Ag2GaInSe2Te2 (space group C2), +3% biaxial strain in the (001) plane, other dimensions held / PBEsol / strain energy E_s 16.71 meV/atom / ⟨σ_∥⟩ (tension positive) 2.924 GPa
scandium gallium nitride (ScGaN2) (space group P3m1), -4.5% uniaxial strain along [1-100] / r2SCAN / strain energy E_s 15.32 meV/atom / uniaxial stress (tension positive) -8.155 GPa
CdMg4S4Se (space group I-4m2), -1.5% biaxial strain in the (110) plane / r2SCAN / strain energy E_s 1.830 meV/atom / ⟨σ_∥⟩ (tension positive) -0.834 GPa
Zn6S2TeSe3 (space group P1), +1.5% uniaxial strain along [001], other dimensions held / Stillinger-Weber (force field) / strain energy E_s 2.039 meV/atom / uniaxial stress (tension positive) 1.886 GPa
BaILuO6 (space group P312), +2% biaxial strain in the (0001) plane / BLYP / strain energy E_s 7.693 meV/atom / ⟨σ_∥⟩ (tension positive) 3.400 GPa
Ga2AlPAs2 (space group P3m1), +0.75% biaxial strain in the (0001) plane / PET-OMat-S (machine-learned potential) / strain energy E_s 1.274 meV/atom / ⟨σ_∥⟩ (tension positive) 1.161 GPa
Sr6Ca2N4Se (space group R3m), +1.6% biaxial strain in the (0001) plane / r2SCAN+D4 / strain energy E_s 3.212 meV/atom / ⟨σ_∥⟩ (tension positive) 1.178 GPa
Al4P3Sb (space group Amm2), -1% uniaxial strain along [100] / GFN1-xTB (tight binding) / strain energy E_s 0.674 meV/atom / uniaxial stress (tension positive) -0.986 GPa
magnesium zinc selenide (Mg3Zn2Se5) (space group I-4m2), +2% uniaxial strain along [110] / MACE-MPA-0 (machine-learned potential) / strain energy E_s 1.087 meV/atom / uniaxial stress (tension positive) 0.704 GPa
S2Se4Zr3 (space group R3), +2% uniaxial strain along [0001] / GFN1-xTB (tight binding) (remark: doubtful: it relaxed to a cell whose proportions differ from the given one's by over 8%) / strain energy E_s 1.248 meV/atom / uniaxial stress (tension positive) 0.842 GPa
potassium iridium sulfide (KIrS2) (space group R3m), +3% uniaxial strain along [0001], other dimensions held / MS0 / strain energy E_s 5.328 meV/atom / uniaxial stress (tension positive) 2.923 GPa
ilmenite-type calcium stannate, +2% biaxial strain in the (0001) plane, other dimensions held / rigid-ion Morse (force field) / strain energy E_s 11.40 meV/atom / ⟨σ_∥⟩ (tension positive) 6.536 GPa